At the ωB97X-D3(BJ) level, the reactant adduct in the vapor-phase protolysis step Ti(CH3O)3F + CH3OH → Ti(CH3O)4 + HF (singlet state) shows a distance between the Ti and F atoms whose bond is broken in the reaction of 1.81 Å, a Mayer bond order (MBO) of the Ti–F bond cleaved during the reaction of 0.85, a distance between the H and O atoms whose bond is broken in the reaction of 0.97 Å, a Mayer bond order (MBO) of the H–O bond cleaved during the reaction of 0.93, a Ti–O distance (bond formed in the reaction) of 2.36 Å and a Mayer bond order of the Ti–O bond formed in the reaction of 0.25.

According to r²SCAN+rVV10//rev-vdW-DF2, the reaction TiI4(gas) + 6 SiH4(gas) ⟶ TiSi2(solid) + 4 SiH3I(gas) + 6 H2(gas) (remark: this method missed its lab check, putting depositions too far uphill) has a ΔE_rxn (electronic) of -0.04 eV, a reaction free energy ΔG(T = 200 °C, p_i = 1 bar for each gas) of -1.77 eV, a reaction free energy ΔG(T = 300 °C, p_i = 1 bar for each gas) of -2.10 eV and a reaction free energy ΔG(T = 400 °C, p_i = 1 bar for each gas) of -2.44 eV.

At the PBE0-D3(BJ)/SMD//B3LYP-D4 level, aqueous Si–N bond cleavage in Si(NH2)F2-NHSiH3 (Si3N4 cluster model) by H2O with the assistance of NH3 (3 added explicit waters, c(etchant) = 1 mol/L, along the associative path) (remark: this method missed its lab check; in ωB97M-V/SMD it lies below a neighboring minimum, so is no barrier from that side) shows a relative Gibbs energy of TS4 (hydrogen transfer, 25 °C, separated reactants taken as zero) of -2.7 kJ mol⁻¹ and a Gibbs energy change from the isolated reactants to the fifth transition state (H transfer) at 25 °C of -7.7 kJ mol⁻¹.

According to RPBE//r²SCAN+rVV10, the reaction GeCl4(g) → GeCl3* + Cl* (dissociative adsorption) at the two atoms of one dimer (bare Ge and bare Ge) on otherwise chlorine-covered germanium (001)-(2×1) surface (2.56 nm² surface cell) (remark: not checked against measurements) has a pre-reaction adsorption energy, negative when bound of 0.28 eV and an energy change on going from the separated reactants to the product of -0.31 eV.

According to r²SCAN, an O atom (bonded to 3 In and 1 Ga at 2.00 to 2.19 Å) in amorphous oxide with a metal composition of In:Ga:Zn = 3:2:1 (pristine, quenched model 6) (remark: such values missed their lab check; a learned potential made the glass; the sign means little, as η is near 1) has a ¹⁷O quadrupole coupling constant (C_Q) of 3.24 MHz and an electric field gradient asymmetry parameter of 0.91.

According to rev-vdW-DF2, CO on C/Rh(211) at an C precoverage of 5.6 atoms/nm² (surface cell area 1.07 nm²) (remark: this method missed its lab check on clean surfaces; the surface itself rearranges; the layer has a lower arrangement that the search missed) has a binding energy to the surface (negative if bound) of -2.17 eV and a change in E_ads with respect to the pristine surface (positive = less strongly bound) of 0.00 eV.

According to PBEsol on HSE06 geometries, C on O's site next to Mg on Zr's site in monoclinic ZrO2 in P21/c (charge +1, spin 1/2, on the O site with 3 Zr at a mean 2.09 Å, about C1 symmetry, nucleus: Zr with 6 O at 2.02 to 2.33 Å and 1 C at 2.36 Å, 2.36 Å from the atom with the most spin) (remark: this charge is never the stable one; the isotropic part lacks core polarization) has a ⁹¹Zr anisotropic hyperfine coupling constant b (A∥ = a + 2b) of -6.78 MHz.

According to ωB97X-D3(BJ), gaseous SiClF(CH3)2 has a molecular dipole moment of 2.49 D.